First-principles data

A neutral Sr-on-Cs antisite in Cs2SrMgBi2 (P-4m2) (24-atom cell) was studied in TM (remark: doubtful), where its net μ_spin per cell equals 0.077 μ_B and its maximum site-projected spin moment equals 0.004 μ_B.

Within PBEsol+SOC, a substitutional niobium impurity at the nickel site (Nb_Ni) in 2H-BaNiO3 (P63/mmc) (1 in 6) is found to have a net μ_spin per cell of 1 μ_B, a maximum site-projected spin moment of 0.302 μ_B and a max. abs. orbital moment on a single atom of 0.013 μ_B.

Neutral zinc on the tellurium site (Zn_Te) (site 5 of 5) in trigonal Mg2Zn4SeTe5 (P3m1) (36-atom cell) was studied in PBEsol (remark: doubtful: the moment doesn't fit the electron count, so bands are partly filled on this k-mesh), where its net μ_spin per cell equals 1.127 μ_B and its maximum site-projected spin moment equals 0.132 μ_B.

Within HSE06, a substitutional selenium impurity at the silicon site (Se_Si) in antifluorite Mg2Si (1 in 16) (remark: doubtful) is found to have a net μ_spin per cell of 0.500 μ_B and a maximum site-projected spin moment of 0.004 μ_B.